{"compound": "Ca2In2Bi3", "space_group": "C2/m", "method": "DFT (PBEsol)", "density of electronic states g(E) within roughly 0.2 eV on either side of the Fermi level [states/eV per atom]": 0.312}
{"compound": "tetragonal In2Ru", "space_group": "P4/mmm", "system": "V_Ru^{×} defect, 24-atom supercell", "method": "HISS", "density of electronic states g(E) within roughly 0.4 eV on either side of the Fermi level [states/eV per atom]": 0.323}